DFT results

When cubic CaO(100)/hexagonal InGaO3(0001), fit 2 is calculated with r²SCAN+rVV10 with HSE06 band edges, the valence offset (film less substrate) is 1.93 eV and the conduction offset (film less substrate) is 3.95 eV.
When cubic SrF2(110)/rhombohedral RbLaO2(10-14) is calculated with r²SCAN+rVV10 with HSE06 band edges, the valence offset (film less substrate) is -3.68 eV and the conduction offset (film less substrate) is 0.650 eV.